Task: estimate the r²SCAN+rVV10 result for the reaction O-H* + SiMe(NMe2)3 → O-SiMe(NMe2)2* + HNMe2 (SiMe(NMe2)3 = tris(dimethylamino)(methyl)silane) on non-crystalline SiO2 with 4.1 surface OH groups per square nanometer (in-plane cell area 1.45 nm²) (remark: one patch of a glass that a learned potential made; the slab has a lower form).
Answer: bond distance of the new Si-O bond in the final state 1.70 Å

Task: estimate the PBE0-D3(BJ)//ωB97X-D3(BJ) result for the gas-phase dissociation AlH2(vinyl) → AlH2 + C2H3 (remark: not checked against measurements).
Answer: bond dissociation energy D_0 3.72 eV

Task: estimate the HSE06 on r²SCAN geometries result for a metal with a share of the trapped electrons at an O vacancy (charge 0) in amorphous In-Zn oxide (In:Zn = 1:3) (remark: such values missed their lab check, which had only other elements; a learned potential made the glass; most sites may ionize in a larger cell; some sites include a lasting rearrangement of the glass).
Answer: site-averaged magnitude of C_Q for ¹¹⁵In (14 sites with In in that position) 212 MHz, minimum magnitude of the ¹¹⁵In quadrupolar coupling constant C_Q over 14 In sites 117 MHz, ¹¹⁵In quadrupole coupling e²qQ/h (C_Q), largest magnitude among 14 sites occupied by In 311 MHz, 1σ spread in the magnitude of C_Q(¹¹⁵In) across 14 In sites 58 MHz, mean abs(C_Q) of ¹¹⁵In bonded to 4 O (10 sites) 207 MHz and mean abs(C_Q) of ¹¹⁵In bonded to 5 O (3 sites) 201 MHz

Task: estimate the HSE06-D3//r²SCAN+rVV10 result for ZrCl4 on OH-terminated hexagonal La2O3(0001) with 10.0 OH per square nanometre (0.83 intact molecules per nm²) (remark: not checked against measurements; one of several forms of this termination; the surface is metastable, as it has a lower form; a bond of the surface opens).
Answer: energy of adsorption, negative when adsorption is favorable -4.26 eV

Q: What does r²SCAN+rVV10 on rev-vdW-DF2 geometries give for an ordered monolayer of the phosphonic acid C11H23O3P (R-PO(OH)2 → RPO3H* + H*, R = undec-10-enyl, H* on a surface anion) on bare Cu2O(111) (3.23 molecules per nm², 1 per cell) (remark: not checked against measurements; a non-stoichiometric surface may be more stable; includes a rearrangement of the surface)?
A: The per-molecule reaction energy ΔEr (from the uncoated surface and gaseous reactant, ΔEr < 0 favorable) is -3.10 eV.

Q: What does HSE06 hybrid DFT give for C on O's site next to a vacancy of O in β-Ga2O3 (C2/m) (in its lowest form at each charge) (remark: not checked against measurements)?
A: The change in defect formation energy at -1.5% volumetric strain under hydrostatic deformation, charge state -2, Fermi level at the VBM is 150 meV, the change in defect formation energy at +1.5% volumetric strain under hydrostatic deformation, charge state -2, Fermi level at the VBM is -162 meV, the E_form(ε_biax = -2%) − E_form(ε_biax = 0), (001) plane, q = -2, EF = EV is 208 meV, the E_form(ε_biax = +2%) − E_form(ε_biax = 0), (001) plane, q = -2, EF = EV is -454 meV, the change in defect formation energy at -1% strain under uniaxial stress along [100], charge state -2, Fermi level at the VBM is 104 meV and the change in defect formation energy at +1% strain under uniaxial stress along [100], charge state -2, Fermi level at the VBM is -112 meV.

Q: What does r²SCAN + T-matrix and Boltzmann transport give for Ni on Si's site in diamond cubic Si (Fd-3m) (neutral, 1e20 defects/cm³) (remark: this method missed its lab check; the change in the bonds probably reaches beyond the atoms calculated; rough, as its electronic state depends on the k-points; rough, as an atom is too loosely held to be harmonic)?
A: The reduction in lattice thermal conductivity at room temperature is 77 % and the 1/κ_defective − 1/κ_pristine at room temperature is 21 m K/kW.

Task: estimate the rev-vdW-DF2 result for Mo(CH3)F5 adsorbed on the Mo(111) surface.
Answer: nearest-neighbor distance from adsorbate Mo to surface Mo 2.90 Å, shortest adsorbate-to-substrate F–Mo bond distance 2.04 Å, Mo-C bond length of the adsorbed species 2.16 Å and d_max(Mo-F) within the adsorbate 2.19 Å